[r²SCAN] InBiSb (P63/mmc): mean density of states in a window of roughly ±0.4 eV centred on EF = 0.511 states/eV per atom
[BLYP] CaGePdZn2 (C2, no. 5), Al(Zn) (5-fold site), 1 in 10: mean density of states in a window of roughly ±0.4 eV centred on EF = 0.464 states/eV per atom
[HSE03] La2PTe (Pmmn, no. 59): mean density of states in a window of roughly ±0.4 eV centred on EF = 0.320 states/eV per atom, Hill-averaged shear modulus GH = 37.05 GPa, VRH-averaged elastic modulus E = 93.49 GPa, maximum zone-centre phonon frequency ω_max of the modelled cell = 262.1 cm^-1, ν (Hill average) = 0.262, vL (polycrystal) = 4.405 km/s
[GGA-PBEsol] YZn2Al2 (I4/mmm): mean density of states in a window of roughly ±0.4 eV centred on EF = 0.279 states/eV per atom
[r²SCAN] AuBa5Rh2 (Fmmm, no. 69), Ga(Au), 1 in 4: mean density of states in a window of roughly ±0.4 eV centred on EF = 0.642 states/eV per atom
[r2SCAN+SOC] Cu6GeZn5 (P2/m, no. 10), neutral v(Cu) (next to 4 Cu, 2 Ge and 6 Zn), 24-atom cell: mean density of states in a window of roughly ±0.4 eV centred on EF = 0.251 states/eV per atom
[LDA+SOC] BHf4N3 (Pm-3m, no. 221), neutral v(N), 32-atom cell: mean density of states in a window of roughly ±0.4 eV centred on EF = 0.277 states/eV per atom
[N12] PdNi2S4 (I41/amd), neutral S vacancy, 28-atom cell: mean density of states in a window of roughly ±0.4 eV centred on EF = 0.560 states/eV per atom
[HSEsol] TaW7 (Pm-3, no. 200), Hf(Ta), 1 in 8 (remark: doubtful): mean density of states in a window of roughly ±0.4 eV centred on EF = 0.407 states/eV per atom
[r2SCAN+SOC] Ir3Ru3V2 (Pm, no. 6), neutral Va(Ir) (site 2 of 3), 32-atom cell: mean density of states in a window of roughly ±0.4 eV centred on EF = 0.931 states/eV per atom
[HSE03] Rh3V (P6_3/mmc, no. 194), neutral Va(Rh), 24-atom cell: mean density of states in a window of roughly ±0.4 eV centred on EF = 0.648 states/eV per atom
[BEEF-vdW] Ge2Sc3 (R-3, no. 148), Ti(Sc) (13-fold site), 1 in 18: mean density of states in a window of roughly ±0.4 eV centred on EF = 0.780 states/eV per atom
[LDA] Ge3Si6C (Imm2) (remark: doubtful: the average over energy may be far from the value at the Fermi level itself, and can even change the other way): mean density of states in a window of roughly ±0.4 eV centred on EF = 0.078 states/eV per atom
[GGA-PBEsol] Ni2Rh3 (I4/mmm, no. 139), neutral v(Ni), 25-atom cell (remark: doubtful: the cells may be in different spin or electronic states, so their differences needn't come from the stated change): mean density of states in a window of roughly ±0.4 eV centred on EF = 1.722 states/eV per atom
[GGA-PBEsol] Mo5Nb2V (I4/mmm, no. 139), Ta(Nb), 12.5% Ta: mean density of states in a window of roughly ±0.4 eV centred on EF = 0.622 states/eV per atom
[GGA-PBEsol] Au3Ga6Sr2 (P-62m, no. 189): mean density of states in a window of roughly ±0.4 eV centred on EF = 0.396 states/eV per atom